## nitrogen incorporated in place of oxygen in the amorphous InGaZnO4 network, at an O site originally bonded to Ga at 2.02 Å, In at 2.11 Å, In at 2.16 Å, In at 2.29 Å
hybrid DFT (HSE06) results
remark: a learned potential made the glass; not checked against measurements, and a related check on crystals missed; a single hole may be bound too weakly; one site in one model
transition level below conduction band (0/-1): 1.16 eV
transition level above valence band (0/-1): 1.49 eV